Formula & System & Functional & Remark & Sb 3d5/2 BE (vs. E$_F$, one-point calibration to experiment) [eV] \\
\hline
bare Cu(111) & Sb atom (bonded to 3 C, and to 3 Cu of the surface) of intact adsorbed SbMe3, coverage 1.14 per nm² & r2SCAN ΔSCF on r2SCAN+rVV10 geometries & its lab check passed, but had no case like this; its calibration, in a metal, may not carry over & 529.04 \\